Calculated properties

A Si atom (bonded to 4 O at 1.61 to 1.75 Å; 2.5 Å from the defect's centre; 4.6 Å into the amorphous SiO2 from the interface at the Si face (0001) of 4H-SiC) at an O vacancy (charge +1; spin moment 1 μB; 5.4 Å into the amorphous SiO2 from the interface at the C face (000-1) of 4H-SiC) in a stack of 4H-SiC substrate with its polar faces covered by nitrided SiO2 was studied in HSE06 (remark: one small model of the interface; the carrier is trapped on other atoms nearby), where its intrinsic-atomic-orbital (IAO) charge of Si (ground state) equals 1.85 e. Within HSE06 on HSE06+D3(BJ) geometries, a Si atom (bonded to 4 O at 1.58 to 1.76 Å; 2.3 Å from the defect's centre; 2.9 Å into the amorphous SiO2 from the interface) at an O vacancy (charge +2; 2.7 Å into the amorphous SiO2 from the interface) in a stack of amorphous SiO2 on monolayer MoS2 (remark: one small model of the interface; atoms move off their sites; not converged with the cell's size) is found to have an intrinsic-atomic-orbital (IAO) charge of Si (ground state) of 1.84 e. A Si atom (bonded to 1 O at 1.61 Å, 1 H at 1.80 Å and 2 Si at 2.35 to 2.39 Å; 2.0 Å from the defect's centre; 1.0 Å into the Si from the interface) at a regular Si-Si bond with added F (charge +1; 0.9 Å into the Si from the interface) in a stack of Si4O5N2 on (001)-oriented Si was studied in HSE06 (remark: one small model of the interface), where its intrinsic-atomic-orbital (IAO) charge of Si (ground state) equals 0.86 e. Within HSE06, a Si atom (bonded to 3 Si at 2.33 to 2.36 Å; 2.2 Å from the defect's centre; 2.9 Å into the Si from the interface) at a Si vacancy (charge -1; spin moment 1 μB; 2.9 Å into the Si from the interface) in a stack of SiO2 on (110)-oriented Si (remark: one small model of the interface) is found to have an intrinsic-atomic-orbital (IAO) charge of Si (ground state) of -0.22 e. A Si atom (bonded to 1 O at 1.64 Å, 1 Cl at 2.04 Å and 2 Si at 2.36 to 2.37 Å; bonded to the added Cl; 0.5 Å into the Si from the Si/SiO2 interface at the channel's lower face) at a Si dangling bond (backed by two Si and one O) with added Cl (charge 0; 0.4 Å into the amorphous SiO2 from the Si/SiO2 interface at the channel's lower face) in a stack of La-doped HfO2/SiO2/Si(001) was studied in HSE06 (remark: one small model of the interface), where its intrinsic-atomic-orbital (IAO) charge of Si (ground state) equals 0.86 e.